First-principles data

* tungsten molybdenum carbide (WMo<sub>6</sub>C<sub>7</sub>) [P-6m2], +1.6% biaxial strain in the (11-20) plane: TPSS density of electronic states g(E) within roughly 0.4 eV on either side of the Fermi level 0.214 states/eV per atom
* intermetallic CoFe [C2/m]: LDA density of electronic states g(E) within roughly 0.4 eV on either side of the Fermi level 0.789 states/eV per atom, DOS spin polarization near E<sub>F</sub> -60.99 %, maximum site-projected spin moment 2.776 Bohr magnetons [experiment: Fe0.5Co0.5 (alloy): ordered moment 2.9 μB (for Fe, neutron diffraction)]
* B<sub>2</sub>Fe<sub>5</sub>Ge [I4/mcm]: PBE density of electronic states g(E) within roughly 0.4 eV on either side of the Fermi level 0.844 states/eV per atom, DOS spin polarization near E<sub>F</sub> -40.00 %, maximum site-projected spin moment 2.221 Bohr magnetons
* Hf3TiTe8 [P2/m], +0.75% biaxial strain in the (001) plane: PBE+D3(BJ) density of electronic states g(E) within roughly 0.4 eV on either side of the Fermi level 0.330 states/eV per atom, strain energy 0.870 meV per atom, direction-averaged in-plane stress σ<sub>ip</sub> (positive for tension) 0.694 GPa
* tantalum niobium carbide (Ta<sub>5</sub>NbC<sub>6</sub>) [Pmmm]: rev-vdW-DF2 density of electronic states g(E) within roughly 0.4 eV on either side of the Fermi level 0.315 states/eV per atom
* titanium niobium vanadium oxide (Ti<sub>2</sub>NbVO<sub>8</sub>) [Cmm2], +3.6% uniaxial strain along [010], other dimensions held: PBE (remark: doubtful: the average over energy may be far from the value at the Fermi level itself, and can even change the other way) density of electronic states g(E) within roughly 0.4 eV on either side of the Fermi level 0.345 states/eV per atom, DOS spin polarization near E<sub>F</sub> 86.72 %
* Ge<sub>2</sub>InSbTe<sub>5</sub> [P3m1], +2.4% biaxial strain in the (0001) plane: rVV10 density of electronic states g(E) within roughly 0.4 eV on either side of the Fermi level 0.287 states/eV per atom, strain energy 6.398 meV per atom, direction-averaged in-plane stress σ<sub>ip</sub> (positive for tension) 1.371 GPa
* W2NbCN2 [Cm], Cm order with 56% unlike pairs: r2SCAN density of electronic states g(E) within roughly 0.4 eV on either side of the Fermi level 0.352 states/eV per atom, ΔE vs. Pm order 0.970 meV per atom
* La-123 (La-123), -0.8% biaxial strain in the (001) plane: r2SCAN (remark: doubtful) density of electronic states g(E) within roughly 0.4 eV on either side of the Fermi level 0.266 states/eV per atom
* cobalt ferrite (CoFe<sub>2</sub>O<sub>4</sub>) [Fd-3m], -1% biaxial strain in the (001) plane: PBE density of electronic states g(E) within roughly 0.4 eV on either side of the Fermi level 0.759 states/eV per atom, DOS spin polarization near E<sub>F</sub> -95.07 %, maximum site-projected spin moment 2.258 Bohr magnetons
* intermetallic Ru<sub>5</sub>Rh [Pmm2]: optB88-vdW density of electronic states g(E) within roughly 0.4 eV on either side of the Fermi level 0.937 states/eV per atom
* titanium tantalum vanadium carbide (Ti<sub>4</sub>Ta<sub>3</sub>VC<sub>8</sub>) [C2/m], +1.2% uniaxial strain along [001]: r2SCAN (remark: doubtful: the average over energy may be far from the value at the Fermi level itself, and can even change the other way) density of electronic states g(E) within roughly 0.4 eV on either side of the Fermi level 0.333 states/eV per atom
* tantalum vanadium oxide (TaVO<sub>4</sub>) [P-42<sub>1</sub>m], on the lattice of TaNbO4: LDA density of electronic states g(E) within roughly 0.4 eV on either side of the Fermi level 0.429 states/eV per atom, DOS spin polarization near E<sub>F</sub> 71.33 %, maximum site-projected spin moment 1.589 Bohr magnetons
* copper vanadium antimonide (Cu<sub>3</sub>V<sub>2</sub>Sb<sub>4</sub>) [P6<sub>3</sub>/mmc]: PBE density of electronic states g(E) within roughly 0.4 eV on either side of the Fermi level 0.465 states/eV per atom
* niobium arsenide (Nb<sub>5</sub>As<sub>6</sub>) [P6<sub>3</sub>/mcm]: SCAN density of electronic states g(E) within roughly 0.4 eV on either side of the Fermi level 0.576 states/eV per atom
* NbSnSSe3 [P3m1]: LDA density of electronic states g(E) within roughly 0.4 eV on either side of the Fermi level 0.555 states/eV per atom